Calculated properties

Q: What does DFT-r2SCAN give for RbBrCl2 (R-3m) (under biaxial strain of +2% in the (0001) plane, other dimensions fixed)?
A: The mean electron effective mass is 1.16 m_e.

Task: estimate the MS2 result for BaAl2O4 (P6322).
Answer: mean electron effective mass 0.45 m_e

Task: estimate the r2SCAN+D3(BJ) result for CdClI (C2/m).
Answer: mean electron effective mass 0.30 m_e

Task: estimate the rev-vdW-DF2 result for CN2OSe2 (P212121) (under an applied pressure of 2 GPa).
Answer: mean electron effective mass 1.08 m_e